Computed values

| formula | space group | system | functional | remark | smallest-magnitude principal value of the ⁴³Ca hyperfine tensor [MHz] | intermediate-magnitude principal value of the ⁴³Ca hyperfine tensor [MHz] | Ca-43 hyperfine principal value with the largest modulus [MHz] |
|---|---|---|---|---|---|---|---|
| wurtzite gallium mononitride | No. 186 | Ca(Ga)–Cd(Ga) center, charge +1, spin 3/2, about C1 symmetry, nucleus: Ca with 4 N at 2.19 to 2.26 Å, part of the defect, 2.26 Å from the atom with the most spin | HSE06 | a state with opposed spins is lower; the ground state is unsure; the isotropic part lacks core polarization | -5.15 | -7.83 | -12.5 |